{"formula": "TS of the oxidative addition Co(CH2CHCH2)(CO)2(g) + CH4(g) → CoH(CH2CHCH2)(CH3)(CO)2(g)", "case": "on the S = 0 spin surface", "xc": "ωB97X-D3(BJ)", "C-H distance (breaking bond) [Å]": 1.68, "C-H Mayer bond order (breaking bond)": 0.28, "Co-C distance (forming bond) [Å]": 2.05, "Co-C Mayer bond order (forming bond)": 0.75, "Co-H distance (forming bond) [Å]": 1.45, "Co-H Mayer bond order (forming bond)": 0.62}
{"formula": "gas-phase abstraction Ru(MeCp)2 + H → Ru(cyclo[C(CH2)CHCHCHCH])(MeCp) + H2", "xc": "ωB97X-D3(BJ)", "C-H distance (reacting bond in the first reactant) [Å]": 1.10, "C-H Mayer bond order (reacting bond in the first reactant)": 0.96, "Hirshfeld charge on the Ru in the first reactant [e]": 0.30, "Hirshfeld charge on the C at the reaction site in the first reactant [e]": -0.11}
{"formula": "gas-phase oxidative addition Ru(PhEt) + CH4 → RuH(PhEt)(CH3)", "case": "PhEt: ethylbenzene", "xc": "ωB97X-D3(BJ)", "C-H distance (broken bond, in the product) [Å]": 2.37, "C-H Mayer bond order (broken bond, in the product)": 0.05, "Ru-C distance (new bond in the product) [Å]": 2.05, "Ru-C Mayer bond order (new bond in the product)": 0.98, "Ru-H distance (new bond in the product) [Å]": 1.60, "Ru-H Mayer bond order (new bond in the product)": 0.90}
{"formula": "gas-phase abstraction Ni(tmeda)Cl2 + F → Ni(CH3N(CH2)CH2CH2N(CH3)CH3)Cl2 + HF", "case": "tmeda: tetramethylethylenediamine", "xc": "ωB97X-D3(BJ)", "C-H distance (reacting bond in the first reactant) [Å]": 1.10, "C-H Mayer bond order (reacting bond in the first reactant)": 0.94, "Hirshfeld charge on the Ni in the first reactant [e]": 0.28, "Hirshfeld charge on the C at the reaction site in the first reactant [e]": -0.06}